F-terminated Si0.5Ge0.5(100)-(2×1) surface with one F per dimer atom, etch step F2(g) → F (on a further Si) + F (on its neighbour Ge and a further Si), with the surface's Ge-Si parted (the first reaction of F2 near the Ge-Ge back bond of (*Ge)GeF3; once the site has reacted with 2 F2), simulation cell with a 1.22 nm² cross-section parallel to the surface
functional: RPBE//r2SCAN+rVV10
remark: not checked against measurements; one random arrangement of the alloy
ΔE_ads before reaction (negative if bound): 0.32 eV
energy of the product relative to the separated reactants: -4.87 eV

(2×1)-reconstructed Si(100) carrying one H on every dimer atom, etch step (*Si)Si(OH)3 + HF(g) → *SiH + SiF(OH)3(g) (HF breaking the last Si-Si back bond; once the site has reacted with 2 H2O), simulation cell with a 1.18 nm² cross-section parallel to the surface
functional: ωB97M-V//r2SCAN+rVV10 with a CCSD(T) cluster correction
remark: not checked against measurements
ΔE_ads before reaction (negative if bound): -0.41 eV
ΔEr from isolated reactants to desorbed products: -1.53 eV
ΔE_rxn (separated reactants → adsorbed products, before desorption): -1.97 eV
product desorption energy: 0.44 eV

chlorinated rutile TiO2(110) (2.6 terminal Cl/nm², 2.6 bridging Cl/nm²), etch step *TiCl + HCl(g) → *TiCl-Cl + H (on 1 O) (HCl splitting its H-Cl bond), simulation cell with a 1.15 nm² cross-section parallel to the surface
functional: RPBE//r2SCAN+rVV10
remark: not checked against measurements; includes the strain of a crowded layer; sensitive to the slab's thickness
ΔE_ads before reaction (negative if bound): 0.17 eV

α-cristobalite SiO2(101) surface with a coverage of 4.9 F/nm², etch step (*O)SiF3 + H2O(g) → *OH + SiF3(OH)(g) (H2O breaking the last Si-O back bond; once the site has reacted with 2 HF), computational cell spanning 1.63 nm² in the surface plane
functional: r2SCAN+rVV10
remark: not checked against measurements
ΔE_ads prior to reaction (< 0 when bound): -0.61 eV
relative energy of the separated products (separated reactants = 0): 0.24 eV
net energy change from separated reactants to separated products at the best site located: 0.17 eV
ΔE (separated reactants → adsorbed products): -0.40 eV
desorption energy of the gas-phase product: 0.64 eV

clean germanium (001) surface with a 2×1 reconstruction, reaction GaCl3(g) → GaCl2* + Cl* (dissociative adsorption; the two halves go to opposite ends of two neighbouring dimers) at whichever two nearby dimer atoms give the lowest path (bare Ge and bare Ge), cell cross-section 2.56 nm² parallel to the surface
functional: rev-vdW-DF2//r2SCAN+rVV10
remark: not checked against measurements
adsorption energy of the reactant before it reacts (negative values mean binding): -1.98 eV
E_rxn at the most stable site found (product vs. separated reactants): -1.68 eV

fluorinated rutile SnO2(110), with 4.7 terminal F and 4.7 bridging F per nm², etch step *SnF + HF(g) → *SnF-F + H (on 1 O) (HF splitting its H-F bond), computational cell spanning 1.29 nm² in the surface plane
functional: r2SCAN+rVV10
remark: not checked against measurements; sensitive to the slab's thickness
ΔE_ads prior to reaction (< 0 when bound): -0.49 eV
energy change on forming the product from the separated reactants: 0.99 eV

bare (0001) surface of β-Si3N4, etch step CF4(g) → CF2 (on 1 N) + 2 F (each on 1 Si) (CF4 breaking its C-F bond), simulation cell with a 1.50 nm² cross-section parallel to the surface
functional: RPBE//r2SCAN+rVV10
remark: not checked against measurements; the surface is metastable, as it has a lower form
ΔE_ads before reaction (negative if bound): 0.32 eV
energy of the product relative to the separated reactants: -3.72 eV

AlOF in amorphous form, ligand transfer F* + Al(CH3)3 → CH3* + AlF(CH3)2, which hands CH3 to a top Al atom (originally bonded to 4 F and 2 O), simulation cell with a 1.39 nm² cross-section parallel to the surface
functional: HSE06-D3(BJ)//r2SCAN+rVV10
remark: not checked against measurements; one site of one small amorphous model; the starting site has a lower form
ΔE_ads before reaction (negative if bound): -1.52 eV
ΔEr from isolated reactants to desorbed products: 0.09 eV

otherwise H-covered 4H-SiC(0001) with bilayer steps, reaction H2O(g) → OH* + H* (dissociative adsorption; OH goes to the Si atom and H to the C atom) at an atom of a step's edge and a top atom bonded to it (bare C and bare Si), 2.62 nm² cell
functional: r2SCAN+rVV10
remark: not checked against measurements
adsorption energy of the reactant before it reacts (negative values mean binding): -1.31 eV
E(product) − E(separated reactants): -4.03 eV

GaF3(01-12) at its fivefold site, ligand transfer F* + TiCl4 → Cl* + TiFCl3, which hands Cl to a top Ga atom (originally bonded to 5 F), 2.01 nm² cell
functional: r2SCAN+rVV10
remark: not checked against measurements
ΔE_ads before reaction (negative if bound): -1.68 eV
ΔE_rxn (separated reactants → adsorbed products, before desorption): -1.01 eV